First-principles data

When a Hf atom (in Cl2Hf; bonded to 2 Cl, and to 3 O of the surface) of the adsorbed product of the step HfCl3* → HfCl2* + Cl* (earlier: HfCl4 dissociates at its bond to Cl) on pristine monoclinic HfO2(-111) (adsorbate coverage of 0.76 per nm²) is calculated with HSE06 ΔSCF on r2SCAN+rVV10 geometries (remark: not checked against measurements; the product may have lower forms; less sure for a transition metal in a compound), the Hf 4f7/2 core-level shift with respect to Hf bound to 4 Cl atoms in gaseous HfCl4 is -2.59 eV.